Computed values

half-Heusler ZrIrSb, at 600 K / r2SCAN / phonon frequency below which 50% of the heat is carried for a grain size of 100 nm 90 cm^-1 / phonon frequency below which 90% of the heat is carried for a grain size of 100 nm 158 cm^-1
La2Be2O5 (C2/c), at 600 K / r2SCAN / phonon frequency below which 50% of the heat is carried for a grain size of 100 nm 152 cm^-1 / phonon frequency below which 90% of the heat is carried for a grain size of 100 nm 564 cm^-1
Ca4SnS5 (No. 79), at 600 K / r2SCAN / phonon frequency below which 50% of the heat is carried for a grain size of 100 nm 111 cm^-1 / phonon frequency below which 90% of the heat is carried for a grain size of 100 nm 230 cm^-1
bismuth manganite (No. 15), at 300 K / r2SCAN+U / phonon frequency below which 50% of the heat is carried for a grain size of 100 nm 57 cm^-1 / phonon frequency below which 90% of the heat is carried for a grain size of 100 nm 266 cm^-1
barium triselenide (No. 7), at 300 K / r2SCAN+rVV10 / phonon frequency below which 50% of the heat is carried for a grain size of 100 nm 26 cm^-1 / phonon frequency below which 90% of the heat is carried for a grain size of 100 nm 88 cm^-1
LuBiO3 (No. 62), at 300 K / r2SCAN / phonon frequency below which 50% of the heat is carried for a grain size of 100 nm 74 cm^-1 / phonon frequency below which 90% of the heat is carried for a grain size of 100 nm 189 cm^-1
CaMg2Ga2N4 (No. 8), at 300 K / r2SCAN / phonon frequency below which 50% of the heat is carried for a grain size of 100 nm 107 cm^-1 / phonon frequency below which 90% of the heat is carried for a grain size of 100 nm 291 cm^-1
Al5As3S3 (No. 25), at 300 K / r2SCAN / phonon frequency below which 50% of the heat is carried for a grain size of 100 nm 86 cm^-1 / phonon frequency below which 90% of the heat is carried for a grain size of 100 nm 155 cm^-1
tristrontium tungstate (No. 148), at 300 K / r2SCAN / phonon frequency below which 50% of the heat is carried for a grain size of 100 nm 57 cm^-1 / phonon frequency below which 90% of the heat is carried for a grain size of 100 nm 149 cm^-1
Ba2ZrSnO6 (No. 225), at 600 K / r2SCAN / phonon frequency below which 50% of the heat is carried for a grain size of 100 nm 141 cm^-1 / phonon frequency below which 90% of the heat is carried for a grain size of 100 nm 315 cm^-1
lithium orthoniobate (No. 31), at 600 K / r2SCAN / phonon frequency below which 50% of the heat is carried for a grain size of 100 nm 85 cm^-1 / phonon frequency below which 90% of the heat is carried for a grain size of 100 nm 282 cm^-1
Cu4CoGe2S7 (No. 5), at 300 K / r2SCAN / phonon frequency below which 50% of the heat is carried for a grain size of 100 nm 51 cm^-1 / phonon frequency below which 90% of the heat is carried for a grain size of 100 nm 94 cm^-1